| formula | space group | system | theory | result |
|---|---|---|---|---|
| Cd2SnGeBr8 | P-1, #2 | - | rVV10 | bulk modulus 21 GPa |
| SnZrCl6 (tin zirconium chloride) | R-3, #148 | - | rSCAN | computed smallest direct gap 2.696 eV |
| CrWPt2 | C2/m | - | HISS | computed band gap 0.00 eV |
| Nb2Tl | I4/mmm | - | rSCAN | computed band gap 0.00 eV |
| Cs3Au2I (cesium gold iodide) | P4/mmm, #123 | - | r²SCAN | lowest optical phonon at the zone centre (negative if imaginary) 27.77 cm⁻¹ |
| NbMo intermetallic | Cmmm, #65 | - | HSE | density of states within about 0.2 eV of the Fermi level 0.531 states/eV per atom; mean Fermi velocity 8.758 10⁵ m/s |
| Ga2Al3BN2As4 | Cm, #8 | - | r²SCAN | formation energy -0.28 eV/atom |
| NiAg4Cu2 intermetallic | I4/mmm, #139 | - | HSE | volume 16.2 Å³/atom |
| CoNi7 | Fm-3m | - | r²SCAN | density of states within about 0.2 eV of the Fermi level 1.020 states/eV per atom; spin polarisation near the Fermi level -76.68 %; shear modulus (Hill average) 107.3 GPa; Young's modulus (Hill average) 275.6 GPa; elastic constant C11 301.9 GPa; elastic constant C12 168.8 GPa |
| Sn9Si (tin silicide) | R3m, #160 | +1% isotropic strain within the (0001) plane | r²SCAN | lowest optical phonon at the zone centre (negative if imaginary) 28.39 cm⁻¹ |
| NaFeO6I | P312, #149 | - | LDA+U | electron effective mass 2.11 m_e |
| CsZnAs (cesium zinc arsenide) | P6_3/mmc, #194 | - | mBEEF | volume 31.5 Å³/atom |